| compound | space group | system | theory | remark | result |
|---|---|---|---|---|---|
| PdCo5Fe | R3m, No. 160 | - | r²SCAN | - | magnetic moment 1.73 μB per atom |
| Cd2CaCs2S4 | C2/m, No. 12 | neutral vacancy on the Cd sublattice, supercell of 36 atoms | BEEF-vdW | doubtful: the moment doesn't fit the electron count, so bands are partly filled on this k-mesh | total spin moment m_s of the cell 1.474 μ_B; largest local magnetic moment (spin contribution) 0.407 μ_B |
| Pt (platinum) | - | (111) thin film, with a thickness of about 9 Å | PBEsol+SOC | - | work function Φ 5.79 eV |
| Au3Pd3Sc | R-3, No. 148 | (0001) surface, 9.3 Å thick layer | PBEsol | - | γ_surf 1.27 J/m² |